PBEsol+SOC gives substitutional Mn on the Zn site (Mn_Zn) in stannite-type ZnCu2GeSe4 (1 of 4 replaced) a net spin moment of the cell of 4.927 μB, a largest spin moment on one atom of 4.132 μB and a largest orbital moment on one atom, in size of 0.017 μB.
HSE06 hybrid DFT gives a (100)-cut slab of PdMnYSi2 (thickness ~8 Å, Fe replacing the outermost Mn atoms) (remark: doubtful) a work function of 4.0 eV.
HISS gives the (001) surface of La2BiTe [I41/amd] (9.7 Å film) (remark: doubtful) a work function of 3.0 eV.
rev-vdW-DF2 gives Sc2HfIr2 [P-3m1] a density of states within about 0.4 eV of the Fermi level of 0.611 states/eV per atom.
HSE06 hybrid DFT gives the (10-10) surface of WCo4Al [P-3m1] (8.0 Å film) (remark: doubtful: it includes the strain energy of another functional's geometry) a surface energy of 1.9 J/m².
HSEsol gives a (10-10)-oriented surface of AlCu11 [P-62m] (7.6 Å slab) (remark: doubtful) a density of states within about 0.2 eV of the Fermi level of 0.271 states/eV per atom.
SCAN+rVV10 gives a neutral Zn vacancy (V_Zn) (site 1 of 3) in Zn6MgO7 [Imm2] (28 atoms per supercell) a net spin moment of the cell of 1.998 μB and a largest spin moment on one atom of 0.374 μB.
DFT-LDA predicts that a (10-10)-cut slab of In2Sc3Mg (~9 Å thick ({211} of the parent cubic lattice), outermost In replaced by Al) has a density of states within about 0.2 eV of the Fermi level of 1.169 states/eV per atom.